otherwise H-covered 3C-SiC(001)-2×1, reaction C2H4(g) → C2H4* (addition to dangling bonds; one C atom bonds to the bare site) at a bare Si atom, a neighbouring Si bears H, 1.52 nm² cell by r2SCAN+rVV10 => length of the new C-Si bond in the product 1.92 Å